DFT results

* triclinic CuAg₃Si₂Se₆ [P1]: DFT-r2SCAN enthalpy of mixing ΔH_mix from the Cm end members Cu₂SiSe₃ and Ag₂SiSe₃ 5.842 meV atom⁻¹
* triclinic CuAgSiSe₃ [P1]: DFT-r2SCAN enthalpy of mixing ΔH_mix from the Cm end members Cu₂SiSe₃ and Ag₂SiSe₃ 1.040 meV atom⁻¹